First-principles data

Calculations on cubic MoCoSi in F-43m, No. 216 (same cell size and shape as HfCoSi) with PBE yield a net spin moment of 0.3 μB/atom. Calculations on orthorhombic TaV2WO8 in Cmm2, No. 35 with PBE (remark: not the ground state) yield a net spin moment of 0.2 μB/atom. Calculations on cubic Laves phase TaCo2 with PBE yield a net spin moment of 0.2 μB/atom. With PBE, we obtain for hexagonal Ba3Fe3In2 in P6_3/mmc, No. 194 a net spin moment of 0.8 μB/atom. Calculations on monoclinic NiN6H12O4 in C2/m, No. 12 (uniaxial [010] strain of +2.4%) with r2SCAN+rVV10 yield a net spin moment of 0.1 μB/atom. Calculations on hexagonal MoReS4 in P-6m2, No. 187 (pressure: 3 GPa) with rev-vdW-DF2 yield a net spin moment of 0.0 μB/atom. With BLYP, we obtain for monoclinic RuIr2Co in C2/m, No. 12 ((001)-plane biaxial strain: +1.6%) a net spin moment of 0.3 μB/atom. Calculations on orthorhombic Fe2CoNi in Pmmm, No. 47 with r2SCAN+rVV10 yield a net spin moment of 1.9 μB/atom.